DD-PBE0 on HSE06 geometries run on rutile SnO2, substitutional Cr impurity at the Sn site (Cr_Sn), charge +1, spin 1/2, about D2h symmetry, nucleus: Sn with 6 O at 2.05 to 2.14 Å, 3.72 Å from the atom with the most spin, mean of 4 alike (remark: the ground state is unsure) finished: spin-up minus spin-down electron count in the atom's Voronoi cell = 0.002 electrons
r2SCAN+rVV10 run on a-SiC:H with 42 at.% H (modeled as Si40C44H60), reaction Si-CH3 + HBr → Si-Br + CH4 of one molecule with one Si-CH3 bond, at one Si–C bond, 1.87 Å long, picked to give a low transition state, the attacked Si bound to 1 H and 3 C and the leaving C bound to 3 H and 1 Si at 107°, 112° and 114° to the bond (remark: this method missed its lab check on reaction energies; the glass is a bond-switching model) finished: reaction free energy (25 °C, 1 bar of each gas, by-product in the gas phase) = -1.13 eV, reaction free energy (400 °C, 1 bar of each gas, by-product in the gas phase) = -1.09 eV, reaction free energy (900 °C, 1 bar of each gas, by-product in the gas phase) = -1.01 eV
HSE06-D3(BJ)//r2SCAN+rVV10 with a CCSD(T) cluster correction run on amorphous SiO2 with 4.1 F per nm², etch step (*O)3SiF + CF2(g) → (*O)2SiF-CF2-*O (CF2 inserting into the Si-O back bond), at a site with one Si that starts bonded to F at 1.56, O at 1.61, O at 1.62 and O at 1.64 Å, whose 1.62 Å bond breaks, 1.45 nm² cell (remark: r2SCAN+rVV10 missed its lab check on barriers; one patch of a glass that a learned potential made; one site of one small amorphous model; the surface is metastable, as it has a lower form) finished: activation energy from the adsorbed state = 0.99 eV, saddle-point energy relative to the separated-reactant asymptote = 0.73 eV, backward activation energy Ea,b = 1.82 eV, effective barrier (largest energy rise from an earlier to a later state along the pathway) = 0.99 eV
r2SCAN+rVV10//rev-vdW-DF2 run on F loss from TiF4* to give TiF3* and F* on the Al-terminated (110) facet of Al3Ti already carrying 17.1 Al adatoms per nm², lateral cell area: 1.4 nm² (remark: the same calculation in rev-vdW-DF2 missed its lab check on clean surfaces' barriers; a structure isn't fully relaxed; DFT didn't follow the whole path; it binds differently on the clean surface) finished: TS energy shift, covered minus clean surface, gas-referenced = 0.87 eV
r2SCAN on r2SCAN+rVV10 geometries run on amorphous InGaZnO4 with 6.9 OH per nm², surface O atom (bonded to H and Ga, and to Hf of the adsorbate; donating an H bond to O; 1.4 Å below the adsorbate-free surface's top heavy atom) beside the adsorbed product of the step O-Hf(NMe2)3* + H2O → O-Hf(NMe2)2(OH)* + HNMe2 (earlier: Hf(NMe2)4 binds at O-H and loses NMe2 as HNMe2), coverage 0.86 per nm² (remark: one small patch, and a learned potential made the glass; the surface is metastable, as it has a lower form; the product may have lower forms) finished: atoms-in-molecules (AIM) charge on O in the ground state = -1.37 e, QTAIM charge of O in the presence of the core hole, including the hole's charge = -0.90 e
DD-PBE0 on HSE06 geometries run on monoclinic ZrO2 in P2_1/c, F–Nb defect pair (F_i–Nb_Zr), charge +1, spin 1/2, about C1 symmetry, nucleus: Zr with 7 O at 2.07 to 2.26 Å, 2.2 Å from the atom with the most spin (remark: a lower, rearranged state exists; the isotropic part is numerically unsure by about 3 MHz; the isotropic part lacks core polarization) finished: isotropic hyperfine parameter a for zirconium-91 = 8.70 MHz
r2SCAN+rVV10 run on amorphous TiO2, reaction Ti-O + H2S → Ti-SH + H-O of one molecule with one Ti-O bond, at one 2.17 Å bond picked as typical, with the attacked Ti bonded to 6 O, and the leaving O to 3 Ti at angles of 102° and 112° to the bond (remark: barely checked against measurements; a learned potential made the glass; other bonds change too; probably about 0.2 eV too low, to judge by coupled cluster on molecules; the search is unsure in glasses with a metal; next to no barrier is left with zero-point energy; the attacked bond doesn't fully break) finished: activation energy Ea from the lowest-energy pre-reaction state at the bond = 0.11 eV
RPBE on rescaled r2SCAN geometries run on Pd2Al3 in P-3m1, free-standing 3 nm thick (10-10) film, 25 atomic layers, both faces Al-terminated, 300 K, current along [0001] (remark: not checked against measurements) finished: Sharvin conductance per unit width with EF shifted by -0.2 eV = 14.7 G₀/nm, Sharvin conductance per unit width with EF shifted by -0.1 eV = 13.6 G₀/nm, Sharvin conductance per unit width with EF shifted by +0.1 eV = 13.5 G₀/nm, Sharvin conductance per unit width with EF shifted by +0.2 eV = 13.6 G₀/nm
DFT-r2SCAN run on Ti substituting for Al at the Σ7 (321)[-111] symmetric tilt grain boundary in CsCl-type NiAl, substituting for Al 3.6 Å from the boundary plane, one solute atom per 0.92 nm² (remark: not checked against measurements) finished: E_seg vs. substitutional solute in bulk NiAl (E_seg < 0: segregation favored) = -0.04 eV
DFT-r2SCAN run on rhombohedral LaAlO3 in R-3c, vacancy–Si defect pair (Vac_Al–Si_Al), charge -2, C1 symmetry, local vibrational mode: the only one (remark: its lab check passed, but had no case like this; may lie within the host's longitudinal optical band) finished: harmonic frequency ω = 797 cm⁻¹, harmonic vibrational frequency with silicon-30 substituted for the defect's silicon-28 atom = 794 cm⁻¹
PBEsol on HSE06 geometries run on HfO2 in Pca21, Si on Hf's site next to Ta on Hf's site, charge -2, spin 1/2, about C1 symmetry, nucleus: O with 2 Hf at 2.01 to 2.21 Å and 1 Ta at 2.09 Å, 2.09 Å from the atom with the most spin (remark: the electron may be partly the host's own; the sign means little, as η is near 1) finished: ¹⁷O quadrupole coupling constant = 1.49 MHz
DFT-r2SCAN run on amorphous InZnO_x (In/Zn = 1/5), Zn atom (bonded to 4 O at 1.96 to 2.01 Å), no defects, quench #6 (remark: such values missed their lab check; a learned potential made the glass) finished: ⁶⁷Zn quadrupole coupling C_Q (eQV_zz/h) = 14.2 MHz, EFG asymmetry parameter η = 0.52